Computed values

When a ZrTa₂C₃(10-12) slab in P-3m1 is calculated with DFT (PBEsol), the work function φ is 3.52 eV.
We ran r2SCAN+rVV10 on a SbTe₂(0001) slab in P-3m1 and found that its work function φ is 5.20 eV.
When the (0001) surface of Sc8N5 in R-3m is calculated with r2SCAN meta-GGA, the work function φ is 4.30 eV.
When a RbAu₃Ga₂(101) slab in Pnma is calculated with r2SCAN meta-GGA, the work function φ is 2.94 eV.
We ran r2SCAN meta-GGA on a Hf₂Sn(210) slab in Pnma and found that its work function φ is 4.24 eV.
We ran DFT (PBEsol) on the (100) surface of Sr7In3N2 in Cmmm and found that its work function φ is 2.75 eV.
When a Gd₂Ru₃Al(10-11) slab in P6₃/mmc is calculated with r2SCAN meta-GGA, the work function φ is 3.01 eV.
We ran r2SCAN meta-GGA on a ZrTiInN(10-11) slab in P-3m1 and found that its work function φ is 3.89 eV.
When a BaIn₂Al₂(101) slab in I4/mmm is calculated with r2SCAN meta-GGA, the work function φ is 2.69 eV.
When the (111) surface of Tb2RhIr in Fm-3m is calculated with r2SCAN meta-GGA, the work function φ is 3.25 eV.
When the (101) surface of KPtIn6 in P4/mmm is calculated with r2SCAN meta-GGA, the work function φ is 3.23 eV.
We ran r2SCAN meta-GGA on a MoCr₃(201) slab in Cmcm and found that its work function φ is 4.06 eV.
When a LaMn₂Ge₂(001) slab in I4/mmm is calculated with r2SCAN meta-GGA, the work function φ is 2.57 eV.
We ran r2SCAN meta-GGA on an Ag₂AsSe₃(010) slab in Imm2 and found that its work function φ is 5.40 eV.
When the (11-20) surface of Au4In3Pb3 in P3m1 is calculated with r2SCAN meta-GGA, the work function φ is 4.14 eV.
When a Pt₈Si₂B(010) slab in C2/m is calculated with r2SCAN meta-GGA, the work function φ is 5.07 eV.